First-principles data

1. TiAuAl (space group P6<sub>3</sub>/mmc): DFT-r2SCAN formation energy per atom -0.56 eV per atom
2. Ta<sub>3</sub>SbSe<sub>6</sub> (space group P6<sub>3</sub>22): r2SCAN+rVV10 magnetization M 0.00 μB/atom
3. Li<sub>6</sub>MgTe<sub>4</sub> (space group Fd-3m): r2SCAN+rVV10 crystal density 3.47 g/cm3, E<sub>compound</sub> − E<sub>competing</sub> phases 11 meV/atom, E<sub>coh</sub> 3.10 eV per atom
4. Bi<sub>2</sub>MgO<sub>4</sub> (space group P4/ncc): DFT-PBEsol magnetization M 0.00 μB/atom
5. Sc<sub>2</sub>SeS<sub>2</sub> (space group Immm): DFT-HSE06 volume per atom 22.8 Å3/atom
6. Sc<sub>2</sub>Rh (space group I4/mmm): DFT-r2SCAN crystal density 5.51 g/cm3, E<sub>coh</sub> 5.17 eV per atom, DOS(E<sub>F</sub>) 0.726 per eV per atom
7. Ga<sub>2</sub>Se<sub>5</sub> (space group C2/m), (20-1) slab: r2SCAN+rVV10 specific surface energy 0.15 J/m^2
8. wurtzite manganese monoxide (space group P6<sub>3</sub>mc), (21-30) slab: r2SCAN+U specific surface energy 1.12 J/m^2
9. Re<sub>3</sub>CoSi<sub>4</sub> (space group R3): DFT-r2SCAN compression modulus 254 GPa
10. LiGa<sub>2</sub>PN<sub>4</sub> (space group I-4): DFT-HSE06 volume per atom 10.1 Å3/atom
11. PbZnO<sub>2</sub> (space group P6<sub>3</sub>mc): DFT-r2SCAN compression modulus 31 GPa
12. Sr<sub>4</sub>Zn<sub>3</sub>Al<sub>3</sub>Si<sub>17</sub> (space group R3c), (10-14) slab: DFT-r2SCAN specific surface energy 0.86 J/m^2
13. Cs3As (space group P63cm), (10-10) surface: r2SCAN+rVV10 specific surface energy 0.27 J/m^2
14. Sb(N3)3 (space group R-3): r2SCAN+rVV10 crystal density 2.94 g/cm3, E<sub>compound</sub> − E<sub>competing</sub> phases 607 meV/atom, E<sub>coh</sub> 4.02 eV per atom
15. Cs<sub>4</sub>Rb<sub>2</sub>C<sub>32</sub>Te<sub>9</sub> (space group Pmm2): r2SCAN+rVV10 formation energy per atom -0.23 eV per atom
16. Na2CrO3 (space group Cc), interstitial He: DFT-r2SCAN (remark: in a cell of 12 atoms) binding energy of an extra helium atom to the host lattice -0.57 eV, lattice volume expansion due to a single helium interstitial 19.2 Å^3